hexagonal Hf3Zr3GeSi2 (space group #189), +1.5% biaxial (11-20) strain at constant perpendicular cell length; r²SCAN; ⟨dNN⟩: 2.801 Å; shortest Si–X distance (X in the first shell): 2.781 Å; maximum first-shell bond length around silicon: 2.963 Å
orthorhombic Sc3Mn2IrSnGe2 (space group #38), uniaxial strain ∥ [010]: +4.5%, transverse dimensions constant; PBEsol; ⟨dNN⟩: 2.653 Å; shortest Ir–X distance (X in the first shell): 2.593 Å; maximum first-shell bond length around iridium: 2.821 Å